Calculated properties

Task: estimate the SevenNet-l3i5+D3(BJ) (machine-learned potential) result for monoclinic ordered Cd₀.₅Hg₀.₂₅Zn₀.₂₅S [No. 6] (under biaxial strain of +1.5% in the (001) plane).
Answer: strain energy E_s 2.491 meV/atom and average in-plane normal stress (+ tensile, − compressive) 1.114 GPa

Task: estimate the LDA result for tetragonal Zn₃SeTe₂ [No. 119].
Answer: Hill shear modulus 24.83 GPa, E_Hill 66.09 GPa, c11 105.5 GPa, c12 36.79 GPa and c13 54.71 GPa

Task: estimate the DD-PBE0 result for tetragonal ordered Sr₀.₈Ca₀.₂S [No. 139].
Answer: calculated minimum direct band gap 3.916 eV

Q: What does PET-OMat-S (machine-learned potential) give for monoclinic Cd₂HgS₂Te [No. 8]?
A: The Hill shear modulus is 14.25 GPa, the E_Hill is 38.56 GPa, the ν_VRH is 0.353, the speed of sound (longitudinal, polycrystalline) is 3.294 km/s, the transverse elastic wave velocity in the polycrystal is 1.570 km/s and the θ_D^el is 170.1 K.

Task: estimate the GGA-PBEsol result for orthorhombic Al₇P₃As₃Sb [No. 44].
Answer: mean atomic volume 23 A^3/atom

Q: What does GGA-PBEsol give for hexagonal RhGa₂Al₆ [No. 189]?
A: The density of electronic states g(E) within roughly 0.2 eV on either side of the Fermi level is 0.270 states/eV per atom, the Hill shear modulus is 43.10 GPa, the E_Hill is 111.7 GPa, the c11 is 180.3 GPa, the c12 is 55.33 GPa and the c13 is 69.98 GPa.

Task: estimate the r²SCAN result for Cd3Mg2Te5 [R3m] (+2.4% biaxial strain in the (0001) plane).
Answer: mean atomic volume 36 A^3/atom

Task: estimate the HSE result for tetragonal ordered Cs₀.₅Na₀.₅Br [No. 129].
Answer: formation energy -1.8 eV/atom